{"formula": "Ga7N3Sb2As2", "sg": "P1, no. 1", "xc": "DFT (LDA)", "electronic density of states near the Fermi level (within about 0.4 eV) [states/eV per atom]": 0.125}
{"formula": "CoNi2In2", "sg": "P3m1, no. 156", "xc": "DFT-PBEsol", "E_f [eV per atom]": 0.07}
{"formula": "Hf5C2Ge2Sn", "sg": "R3m, no. 160", "xc": "DFT-r2SCAN", "volume [Å³/atom]": 20.5}
{"formula": "AuGaS2", "sg": "R-3m, no. 166", "xc": "SG4", "E_f [eV per atom]": -0.36}